{"compound": "glaserite-type HoK₃O₈V₂", "system": "electrons as charge carriers", "method": "DFT-HSE06", "absolute Seebeck coefficient S(T = 300 K) at doping level N = 1e+18 cm⁻³ [μV/K]": -611, "absolute Seebeck coefficient S(T = 300 K) at doping level N = 1e+19 cm⁻³ [μV/K]": -414, "absolute Seebeck coefficient S(T = 300 K) at doping level N = 1e+20 cm⁻³ [μV/K]": -223, "absolute Seebeck coefficient S(T = 300 K) at doping level N = 1e+21 cm⁻³ [μV/K]": -78}
{"compound": "IrO₉P₃", "space_group": "P1̄, no. 2", "system": "electrons as charge carriers", "method": "r2SCAN + spin-orbit coupling", "absolute Seebeck coefficient S(T = 300 K) at doping level N = 1e+18 cm⁻³ [μV/K]": -636, "absolute Seebeck coefficient S(T = 300 K) at doping level N = 1e+19 cm⁻³ [μV/K]": -439, "absolute Seebeck coefficient S(T = 300 K) at doping level N = 1e+20 cm⁻³ [μV/K]": -251, "absolute Seebeck coefficient S(T = 300 K) at doping level N = 1e+21 cm⁻³ [μV/K]": -96}
{"compound": "Ca3Mg2Cu2As4", "space_group": "P-3m1", "system": "electrons", "method": "HSE06 + spin-orbit coupling", "absolute Seebeck coefficient S(T = 300 K) at doping level N = 1e+18 cm⁻³ [μV/K]": -530, "absolute Seebeck coefficient S(T = 300 K) at doping level N = 1e+19 cm⁻³ [μV/K]": -333, "absolute Seebeck coefficient S(T = 300 K) at doping level N = 1e+20 cm⁻³ [μV/K]": -143, "absolute Seebeck coefficient S(T = 300 K) at doping level N = 1e+21 cm⁻³ [μV/K]": -47}
{"compound": "ordered Ba₀.₅Ca₀.₅Te", "space_group": "R3̄m, no. 166", "system": "valence-band holes", "method": "r2SCAN + spin-orbit coupling", "absolute Seebeck coefficient S(T = 300 K) at doping level N = 1e+18 cm⁻³ [μV/K]": 427, "absolute Seebeck coefficient S(T = 300 K) at doping level N = 1e+19 cm⁻³ [μV/K]": 244, "absolute Seebeck coefficient S(T = 300 K) at doping level N = 1e+20 cm⁻³ [μV/K]": 104, "absolute Seebeck coefficient S(T = 300 K) at doping level N = 1e+21 cm⁻³ [μV/K]": 30}
{"compound": "Ag₂Te", "space_group": "P2₁2₁2₁, no. 19", "system": "valence-band holes", "method": "r2SCAN + spin-orbit coupling", "remark": "The undoped crystal's own electrons and holes change the coefficient by 10 μV/K or more up to 10²⁰ per cm³ at 300 K, up to 10²⁰ at 600 K and up to 10²⁰ at 900 K, and the second set's often at heavier doping and lower temperature too. Those values, of which some even have their sign reversed, hang on the overlap, and on giving electrons and holes the same relaxation time. r2SCAN can close a real gap. HSE06 gives these bands no gap", "absolute Seebeck coefficient S(T = 300 K) at doping level N = 1e+18 cm⁻³ [μV/K]": 2, "absolute Seebeck coefficient S(T = 300 K) at doping level N = 1e+19 cm⁻³ [μV/K]": 8, "absolute Seebeck coefficient S(T = 300 K) at doping level N = 1e+20 cm⁻³ [μV/K]": 34, "absolute Seebeck coefficient S(T = 300 K) at doping level N = 1e+21 cm⁻³ [μV/K]": 34}
{"compound": "CaGa2SnO6", "space_group": "R-3", "system": "electrons", "method": "HSE06 + spin-orbit coupling", "absolute Seebeck coefficient S(T = 300 K) at doping level N = 1e+18 cm⁻³ [μV/K]": -364, "absolute Seebeck coefficient S(T = 300 K) at doping level N = 1e+19 cm⁻³ [μV/K]": -178, "absolute Seebeck coefficient S(T = 300 K) at doping level N = 1e+20 cm⁻³ [μV/K]": -52}
{"compound": "K₃SbSe₄", "space_group": "R3c, no. 161", "system": "electrons as charge carriers", "method": "r2SCAN + spin-orbit coupling", "absolute Seebeck coefficient S(T = 300 K) at doping level N = 1e+18 cm⁻³ [μV/K]": -452, "absolute Seebeck coefficient S(T = 300 K) at doping level N = 1e+19 cm⁻³ [μV/K]": -258, "absolute Seebeck coefficient S(T = 300 K) at doping level N = 1e+20 cm⁻³ [μV/K]": -97, "absolute Seebeck coefficient S(T = 300 K) at doping level N = 1e+21 cm⁻³ [μV/K]": -46}
{"compound": "ordered CdTe₀.₂S₀.₈", "space_group": "I4̄m2, no. 119", "system": "valence-band holes", "method": "HSE06 + spin-orbit coupling", "absolute Seebeck coefficient S(T = 300 K) at doping level N = 1e+18 cm⁻³ [μV/K]": 482, "absolute Seebeck coefficient S(T = 300 K) at doping level N = 1e+19 cm⁻³ [μV/K]": 290, "absolute Seebeck coefficient S(T = 300 K) at doping level N = 1e+20 cm⁻³ [μV/K]": 160, "absolute Seebeck coefficient S(T = 300 K) at doping level N = 1e+21 cm⁻³ [μV/K]": 65}
{"compound": "GaSe₂", "space_group": "P1, no. 1", "system": "valence-band holes", "method": "HSE06 + spin-orbit coupling", "absolute Seebeck coefficient S(T = 300 K) at doping level N = 1e+18 cm⁻³ [μV/K]": 585, "absolute Seebeck coefficient S(T = 300 K) at doping level N = 1e+19 cm⁻³ [μV/K]": 387, "absolute Seebeck coefficient S(T = 300 K) at doping level N = 1e+20 cm⁻³ [μV/K]": 196, "absolute Seebeck coefficient S(T = 300 K) at doping level N = 1e+21 cm⁻³ [μV/K]": 59}
{"compound": "ordered Hf₀.₈₇₅Zr₀.₁₂₅O₂", "space_group": "P1̄, no. 2", "system": "valence-band holes", "method": "DFT-HSE06", "absolute Seebeck coefficient S(T = 300 K) at doping level N = 1e+18 cm⁻³ [μV/K]": 673, "absolute Seebeck coefficient S(T = 300 K) at doping level N = 1e+19 cm⁻³ [μV/K]": 475, "absolute Seebeck coefficient S(T = 300 K) at doping level N = 1e+20 cm⁻³ [μV/K]": 281, "absolute Seebeck coefficient S(T = 300 K) at doping level N = 1e+21 cm⁻³ [μV/K]": 96}
{"compound": "MgC2", "space_group": "P42/mnm", "system": "holes", "method": "r2SCAN + spin-orbit coupling", "absolute Seebeck coefficient S(T = 300 K) at doping level N = 1e+18 cm⁻³ [μV/K]": 682, "absolute Seebeck coefficient S(T = 300 K) at doping level N = 1e+19 cm⁻³ [μV/K]": 485, "absolute Seebeck coefficient S(T = 300 K) at doping level N = 1e+20 cm⁻³ [μV/K]": 293, "absolute Seebeck coefficient S(T = 300 K) at doping level N = 1e+21 cm⁻³ [μV/K]": 141}
{"compound": "ordered Mg₀.₇₅Zn₀.₂₅O", "space_group": "P4/mmm, no. 123", "system": "electrons as charge carriers", "method": "r2SCAN + spin-orbit coupling", "absolute Seebeck coefficient S(T = 300 K) at doping level N = 1e+18 cm⁻³ [μV/K]": -358, "absolute Seebeck coefficient S(T = 300 K) at doping level N = 1e+19 cm⁻³ [μV/K]": -173, "absolute Seebeck coefficient S(T = 300 K) at doping level N = 1e+20 cm⁻³ [μV/K]": -50}
{"compound": "GaAl7O12", "space_group": "R-3", "system": "electrons", "method": "r2SCAN + spin-orbit coupling", "absolute Seebeck coefficient S(T = 300 K) at doping level N = 1e+18 cm⁻³ [μV/K]": -383, "absolute Seebeck coefficient S(T = 300 K) at doping level N = 1e+19 cm⁻³ [μV/K]": -194, "absolute Seebeck coefficient S(T = 300 K) at doping level N = 1e+20 cm⁻³ [μV/K]": -59}
{"compound": "O₅SeTa", "space_group": "P1, no. 1", "system": "valence-band holes", "method": "HSE06 + spin-orbit coupling", "remark": "The holes are so heavy that they may hop rather than move in bands, which the calculation assumes", "absolute Seebeck coefficient S(T = 300 K) at doping level N = 1e+18 cm⁻³ [μV/K]": 728, "absolute Seebeck coefficient S(T = 300 K) at doping level N = 1e+19 cm⁻³ [μV/K]": 530, "absolute Seebeck coefficient S(T = 300 K) at doping level N = 1e+20 cm⁻³ [μV/K]": 332, "absolute Seebeck coefficient S(T = 300 K) at doping level N = 1e+21 cm⁻³ [μV/K]": 143}
{"compound": "BPSi₂", "space_group": "I4̄2d, no. 122", "system": "valence-band holes", "method": "r2SCAN + spin-orbit coupling", "remark": "The undoped crystal's own electrons and holes change the coefficient by 10 μV/K or more up to 10¹⁸ per cm³ at 600 K and up to 10¹⁹ at 900 K, and the second set's often at heavier doping and lower temperature too. Those values hang on the gap, and on giving electrons and holes the same relaxation time. r2SCAN usually makes a gap too narrow. HSE06 gives these bands a gap of 0.93 eV", "absolute Seebeck coefficient S(T = 300 K) at doping level N = 1e+18 cm⁻³ [μV/K]": 488, "absolute Seebeck coefficient S(T = 300 K) at doping level N = 1e+19 cm⁻³ [μV/K]": 294, "absolute Seebeck coefficient S(T = 300 K) at doping level N = 1e+20 cm⁻³ [μV/K]": 131, "absolute Seebeck coefficient S(T = 300 K) at doping level N = 1e+21 cm⁻³ [μV/K]": 44}
{"compound": "SSe", "space_group": "C2, no. 5", "system": "electrons as charge carriers", "method": "HSE06 + spin-orbit coupling", "absolute Seebeck coefficient S(T = 300 K) at doping level N = 1e+18 cm⁻³ [μV/K]": -606, "absolute Seebeck coefficient S(T = 300 K) at doping level N = 1e+19 cm⁻³ [μV/K]": -409, "absolute Seebeck coefficient S(T = 300 K) at doping level N = 1e+20 cm⁻³ [μV/K]": -221, "absolute Seebeck coefficient S(T = 300 K) at doping level N = 1e+21 cm⁻³ [μV/K]": -70}